Computed values

compound; symmetry; system; theory; remark; result
Ru1 Se1 Zr1; P4/nmm, tetragonal; -; r²SCAN; the magnetic order is undecided; magnetic moment per atom 0.2 μ_B/atom
(10-10) Al3 N1 O3 surface; R-3m, rhombohedral; -; r²SCAN; -; surface energy 2.1 J m⁻²
C2 Sc1 W1; Pnma, orthorhombic; -; r²SCAN; -; "shear modulus μ 124 GPa; Young's modulus 316 GPa"
(11-26) Ag1 F2 Na1 surface; R-3m, rhombohedral; -; r²SCAN; -; surface energy 0.5 J m⁻²
Mo2 Zn1; P21/m, monoclinic; -; r²SCAN; -; calculated energy band gap 0.0 eV
Gd2 Os1; I4/mmm, tetragonal; -; r2SCAN+rVV10; -; "crystal density 10.92 g/cm3; E_hull (compound itself excluded from the hull) 45 meV atom⁻¹; energy of cohesion 5.86 eV atom⁻¹; density of states at the Fermi energy 0.43 per eV per atom"
Al2 Li2 Pt1; R-3m, rhombohedral; -; r²SCAN; -; formation enthalpy -0.7 eV atom⁻¹
(331) Hf1 Ru1 Sb1 surface; F-43m, cubic; -; r²SCAN; -; surface energy 1.6 J m⁻²
Be2SeS; P63mc; -; HSE06; -; formation enthalpy -1.0 eV atom⁻¹
Lu1 Ni1; I41/amd, tetragonal; -; r²SCAN; -; incompressibility 95 GPa
(211) Ge3 Mo4 Ni1 surface; I4/mcm, tetragonal; spin-restricted; r²SCAN; -; WF 4.5 eV
(11-20) Al3 Sb1 Te6 surface; P-31c, trigonal; -; r2SCAN+rVV10; -; surface energy 0.3 J m⁻²
(211) Ge1 O12 Sr4 Ti3 surface; Im-3m, cubic; -; r²SCAN; may be polar; surface energy 2.2 J m⁻²
Nd6Cu16Al7; Fm-3m; -; r²SCAN; -; "crystal density 7.05 g/cm3; E_hull (compound itself excluded from the hull) 38 meV atom⁻¹; density of states at the Fermi energy 0.56 per eV per atom"
Ba1 N2; I4/mmm, tetragonal; -; r2SCAN+rVV10; -; magnetic moment per atom 0.0 μ_B/atom
Cu1 Na3 Nb2 O12 Sb2; P-1, triclinic; -; r²SCAN; -; cell volume per atom 13 Å³ per atom